{"formula": "Re9Cu3Al8", "sg": "I4/mmm", "xc": "r2SCAN", "total magnetic moment per atom [μB per atom]": 0.00}
{"formula": "orthorhombic PbLu2Se4", "sg": "Cmc21", "xc": "r²SCAN with spin-orbit coupling", "valence-band-edge spin splitting calculated with r²SCAN [meV]": 25, "Rashba spin-orbit coupling strength at the top of the valence band in r2SCAN [eV Å]": 0.36, "fraction of the valence-band-edge spin texture along a single axis (r2SCAN) [%]": 59, "overall proportion of VBM spin polarization along one axis from r2SCAN [%]": 57, "CBM spin splitting (r2SCAN) [meV]": 1}
{"formula": "Sc2Ni2Ge", "sg": "Immm", "xc": "r2SCAN", "total magnetic moment per atom [μB per atom]": 0.00}
{"formula": "trigonal Rb2Pt7", "sg": "P-3m1", "xc": "r2SCAN", "mass density [g cm⁻³]": 14.43, "E_coh [eV per atom]": 4.40, "density of states at the Fermi level [per eV per atom]": 1.05}
{"formula": "cubic Rb3BiF6", "sg": "Fm-3m", "xc": "PBE", "total magnetic moment per atom [μB per atom]": 0.00}
{"formula": "KNiCoF6", "sg": "P2/m", "case": "double counting: following, kelvin: 600", "xc": "PBEsol+DMFT at 600 K", "magnetic-ion contribution to the states at the poorer edge of the DMFT gap (0 if there is no gap or a wide band sets it) [%]": 66}
{"formula": "monoclinic CdVF4", "sg": "P21/c", "xc": "r2SCAN", "remark": "the magnetic order is undecided", "total magnetic moment per atom [μB per atom]": 0.50}
{"formula": "orthorhombic RbHS·H2O", "sg": "Cmc21", "xc": "rev-vdW-DF2", "total magnetic moment per atom [μB per atom]": 0.00}
{"formula": "monoclinic EuLuAgS3", "sg": "C2/m", "xc": "r2SCAN", "remark": "the magnetic order is undecided", "largest atom-resolved magnetic moment [μ_B]": 6.81, "magnetisation μ_0M [T]": 0.00, "magnitude of the spin polarisation of the Fermi-level density of states [%]": 0.0, "energy change from FM to the most stable non-FM ordering [meV per magnetic atom]": -1}
{"formula": "tetragonal NaBa2Ta3O10", "sg": "I-4m2", "xc": "r²SCAN+rVV10", "average volume per atom [Å³/atom]": 14.7}
{"formula": "tetragonal V2OBr2", "sg": "I4/mmm", "xc": "r²SCAN+U+rVV10", "heat of formation [eV per atom]": -1.38}
{"formula": "tetragonal Y2AlGe2", "sg": "P4/mbm", "xc": "r2SCAN", "mass density [g cm⁻³]": 5.51, "formation energy with respect to competing phases [meV/atom]": 24, "E_coh [eV per atom]": 4.72, "density of states at the Fermi level [per eV per atom]": 0.38}
{"formula": "ZrTi2Ni9", "sg": "R-3m", "xc": "r2SCAN", "total magnetic moment per atom [μB per atom]": 0.00}
{"formula": "monoclinic Mn4Pd9O26", "sg": "C2/m", "xc": "r²SCAN+U", "heat of formation [eV per atom]": -0.92}
{"formula": "monoclinic Ca2AcRuO6", "sg": "P21", "xc": "r2SCAN", "calculated smallest direct gap [eV]": 1.51}
{"formula": "2-manganese tetraphosphide", "xc": "r2SCAN", "total magnetic moment per atom [μB per atom]": 0.00}